We ran r²SCAN+rVV10 on r²SCAN geometries on (111) cleavage with H occupying interstitial sites on the fracture plane in carbon (space group Fd-3m) (hydrogen sheet concentration 9.12/nm², equivalent to 1 in every 2 primitive planar cells, neutral supercell, split at an interlayer distance of 1.54 Å) (remark: not checked against measurements; the guests' form in the crystal is probably only metastable) and found that its change in the rigid work of separation per H atom (from the pure crystal's) is -5.03 eV, its peak traction (in rigid separation, estimated at r2SCAN's peak opening) is 43.0 GPa and its relative change in the peak traction (from the pure crystal's, estimated at r2SCAN's peak opening) is -60.3 %.